{"formula": "slab model of the orthorhombic Pca21 ZrO2 (001) surface (free-standing, 6 cation layers)", "case": "polar axis c, 1×2 cell, with 2 × (OH⁻ added on the positive face and H⁺ added on the negative face), doped with 1 Si for Zr per 53 Å² cell, dopants in the middle layers", "xc": "r2SCAN+rVV10", "remark": "not checked against measurements", "average effective coordination number (ECN) of silicon atoms": 4.0, "average length of the bonds formed by silicon [angstrom]": 1.668, "average atoms-in-molecules (AIM) charge on silicon [e]": 3.20, "average change in bond vectors far from the dopants [angstrom]": 0.07}
{"formula": "slab model of the orthorhombic Pca21 Hf0.5Zr0.5O2 (001) surface (free-standing, 6 cation layers)", "case": "polar axis c, Hf and Zr in alternate planes, 1×2 cell, with 2 × (OH⁻ added on the positive face and H⁺ added on the negative face), doped with 1 Si for Hf per 53 Å² cell, dopants in the outermost cation layer at the polarization's negative face", "xc": "r2SCAN+rVV10", "remark": "not checked against measurements; includes a lasting rearrangement of the host", "average effective coordination number (ECN) of silicon atoms": 4.0, "average length of the bonds formed by silicon [angstrom]": 1.635, "average atoms-in-molecules (AIM) charge on silicon [e]": 3.22, "average change in bond vectors far from the dopants [angstrom]": 0.01}
{"formula": "free-standing HfO2 slab (parent phase: monoclinic P21/c, orientation: (001), cation layers: 6)", "case": "2×1 cell, bare, doped with 1 Si for Hf per 53 Å² cell, dopants in the second cation layer", "xc": "r2SCAN+rVV10", "remark": "not checked against measurements", "average effective coordination number (ECN) of silicon atoms": 4.9, "average length of the bonds formed by silicon [angstrom]": 1.752, "average atoms-in-molecules (AIM) charge on silicon [e]": 3.22, "average change in bond vectors far from the dopants [angstrom]": 0.05}